Computed values

DFT-r2SCAN predicts that KSbO2 (C2/c) has a cV(298 K) of 0.437 J g⁻¹ K⁻¹.

HSE06 + spin-orbit coupling predicts that holes in LiCuO (I4/mmm) has a thermopower at 300 K for a doping level of 1e+18 cm⁻³ of 583 μV/K, a thermopower at 300 K for a doping level of 1e+19 cm⁻³ of 386 μV/K, a thermopower at 300 K for a doping level of 1e+20 cm⁻³ of 200 μV/K and a thermopower at 300 K for a doping level of 1e+21 cm⁻³ of 65 μV/K.

HSE06 + spin-orbit coupling predicts that free holes in M-Nb2O5 (remark: The holes are so heavy that they may hop rather than move in bands, which the calculation assumes) has a thermopower at 600 K for a doping level of 1e+18 cm⁻³ of 804 μV/K, a thermopower at 600 K for a doping level of 1e+19 cm⁻³ of 605 μV/K, a thermopower at 600 K for a doping level of 1e+20 cm⁻³ of 407 μV/K and a thermopower at 600 K for a doping level of 1e+21 cm⁻³ of 207 μV/K.

DFT-r2SCAN predicts that Fe2Se3 (C2/m) (T/K = 300) has a 100 × F_cubic/F_harmonic at classical thermal displacements of 22, a four-phonon percentage of the total scattering rate of heat-carrying phonons of 10 and a percentage contribution of tunneling to thermal conductivity of 27.

DFT-r2SCAN gives Ba2CuTeO6 (I4/mmm) an upper limit of the phonon spectrum of 696 cm⁻¹, a phonon band center of 293 cm⁻¹, a Debye temperature from the mean phonon frequency of 563 K, a widest gap in the phonon density of states of 41 cm⁻¹, a vibrational energy at 0 K of 54.5 meV/atom and a cV(298 K) of 0.365 J g⁻¹ K⁻¹.

DFT-r2SCAN gives Pr3Al4Si6 (P-3m1) a Pr-projected ⟨ωph⟩ of 109 cm⁻¹, an Al-projected ⟨ωph⟩ of 254 cm⁻¹ and a Si-projected ⟨ωph⟩ of 275 cm⁻¹.

DFT-r2SCAN gives L12 FePt3 (Pm-3m) a wavenumber shift per unit pressure of the highest-lying mode of 2.1 cm-1/GPa, a Gruneisen parameter of the highest phonon mode of 2.78, a smallest Gruneisen parameter of phonon modes at 50 cm-1 and above of 2.7 and a K of 250 GPa.

DFT-r2SCAN predicts that CdBeS2 (Pna2_1) (remark: signs depend on the cell's orientation) has an ionic part of the EO coefficient r33 of 0.17 pm/V, an ionic part of the EO coefficient r23 of -0.35 pm/V, an ionic part of the EO coefficient r42 of -0.13 pm/V, an ionic part of the EO coefficient r51 of -0.23 pm/V and an ionic part of the EO coefficient r13 of 0.00 pm/V.